We ran r²SCAN on rescaled PBEsol geometries on platinum (space group Fm-3m, cubic) (remark: not checked against measurements) and found that its area-normalised bulk conductance in the ballistic limit ([10-1] direction, 300 K) is 2.03 ×10¹⁵ S/m².